Calculated properties

At the r²SCAN+rVV10 level, the (10-12) facet of Sr<sub>3</sub>Se<sub>2</sub>S in P-3m1 (outermost layer Sr<sub>3</sub>Se<sub>2</sub>S, subsurface Sr<sub>3</sub>Se<sub>2</sub>S, from the bulk band edges) shows a conduction band minimum below the vacuum level of 2.15 eV. According to r²SCAN+rVV10, the (011) facet of CaAg<sub>2</sub>F<sub>6</sub> in P-1 (outermost layer F, subsurface 2 F, from the bulk band edges) has a conduction band minimum below the vacuum level of 6.87 eV. According to r²SCAN+U, the (12-32) surface of In3CrF6 in R-3 (ending in In over F (out of InF2), F, InF (out of InF2), 2 F and F, from the bulk band edges) has a conduction band minimum below the vacuum level of 3.59 eV. At the HSE06 hybrid DFT level, the (101) facet of ordered BeSn<sub>0.5</sub>Si<sub>0.5</sub>As<sub>2</sub> in I-4 (outermost layer As, subsurface Be and As, from the bulk band edges) shows a conduction band minimum below the vacuum level of 3.81 eV. At the r2SCAN meta-GGA level, the (110) facet of Cu<sub>2</sub>CdSiTeSe<sub>3</sub> in Cm (outermost layer half a plane of Cd, subsurface Te, from the bulk band edges) shows a conduction band minimum below the vacuum level of 3.97 eV. At the HSE06 hybrid DFT level, the (001) facet of RbH<sub>2</sub>I<sub>3</sub>O<sub>9</sub> in P1 (outermost layer IO (out of IO<sub>2</sub>), subsurface H (out of HI) and O, from the bulk band edges) shows a conduction band minimum below the vacuum level of 2.01 eV. According to r²SCAN+rVV10, the (10-10) surface of AcCl3 in P63/m (ending in Cl over Cl and Ac, from the bulk band edges) has a conduction band minimum below the vacuum level of 2.59 eV. At the r²SCAN+U level, the (10-11) facet of Tl<sub>2</sub>Nb<sub>6</sub>VCl<sub>18</sub> in R-3 (outermost layer Cl, subsurface V, from the bulk band edges) shows a conduction band minimum below the vacuum level of 4.28 eV. According to HSE06 hybrid DFT, the (100) facet of NaAlF<sub>4</sub> in Cmcm (outermost layer NaAlF<sub>4</sub>, subsurface NaAlF<sub>4</sub>, from the bulk band edges) has a conduction band minimum below the vacuum level of 0.40 eV. At the HSE06 hybrid DFT level, the (001) facet of BaMn(PO<sub>4</sub>)F<sub>2</sub> in P2<sub>1</sub>/c (outermost layer O, subsurface O (out of BaPO), F, BaP (out of BaPO) and O, from the bulk band edges) shows a conduction band minimum below the vacuum level of 5.02 eV. At the HSE06 hybrid DFT level, the (132) facet of HgZn<sub>2</sub>S<sub>3</sub> in Fdd2 (outermost layer HgZn<sub>2</sub>S<sub>3</sub>, subsurface HgZn<sub>2</sub>S<sub>3</sub>, from the bulk band edges) shows a conduction band minimum below the vacuum level of 4.43 eV. At the HSE06 hybrid DFT level, the (011) surface of Ba2InGaO5 in Imma (ending in half a plane of In over O, from the bulk band edges) shows a conduction band minimum below the vacuum level of 1.46 eV.